formula	space group	system	method	remark	result	expt.
orthorhombic C5Mo4W	Amm2	-	r²SCAN	-	density of states within about 0.4 eV of the Fermi level 0.189 states/eV per atom	-
rhombohedral CMgSSn (11-20) surface	R3m	3.8 Å thick film	LDA	-	surface energy 0.7 J/m²	-
galena (lead sulfide)	-	(1 1 0) slab, 8.5 Å thick film	PET-OMat-S (machine-learned potential)	-	surface energy 0.2 J/m²	-
rock-salt silver chloride (0 0 1) surface	Fm-3m	8.4 Å thick film	r²SCAN	-	electron affinity 4.1 eV	AgCl (Fm-3m): electron affinity 3 eV
hexagonal Cu2La (10-11) surface	P6/mmm	13.2 Å thick film	AM05	-	work function 2.8 eV	-
monoclinic Au2P3	C2/m	Pd substitutional on Au (Pd_Au) (2-fold site), 1-in-12 replacement	r²SCAN	-	substitution energy 0.1 eV	-
tetragonal HgK2O2 (1 0 0) surface	I4/mmm	5.8 Å thick film	PBEsol	-	mean distance to the nearest neighbour 2.163 Å; distance between the film's outermost nuclei 3.980 Å; shortest distance between two atoms 1.975 Å	-
tetragonal Ba2OS	P4/mmm	-	PBEsol	-	highest zone-centre vibration of the computed cell 223.9 cm⁻¹	-
hexagonal B8Nb3Zr	P6/mmm	-	PET-MAD-S 1.6 (machine-learned potential)	-	volume 10 Å³ per atom	-
monoclinic Mg2O3Zn	P2/m	Li substitutional on Zn (Li_Zn), 1-in-8 replacement	r²SCAN	-	net spin moment of the cell 1 μB; largest spin moment on one atom 0.085 μB	-
rock-salt tantalum carbide	Fm-3m	-	PBEsol	-	density of states within about 0.2 eV of the Fermi level 0.321 states/eV per atom; mean Fermi velocity 9.428 10⁵ m/s	-
rhombohedral BiGeSbSe4	R3m	neutral Se antisite on the Sb site (Se_Sb), 28-atom cell, chemical potentials of the pure elements	LDA	doubtful: it includes the strain energy of another functional's geometry	defect formation energy 1.4 eV	-
Zr5C2N3	R-3m	Hf substituting for Zr (next to 6 N), 6.67% Hf	PBEsol	-	lattice constant a 3.257 Å; lattice constant c 39.76 Å; mean distance from the doped site to its 6 nearest neighbours 2.245 Å; change in volume per atom -0.272 %	-
monoclinic S3SiZn	Cc	-	HSE06@PBE	-	calculated band gap 3.5 eV	-
orthorhombic tantalum pentoxide (0 1 0) surface	Cmmm	19.7 Å thick film	SevenNet-0 (machine-learned potential)	-	surface energy 0.6 J/m²	-
rhombohedral BiSbSnTe4	R3m	isolated sheet, 1 monolayer	LDA	-	calculated band gap 0.7 eV	-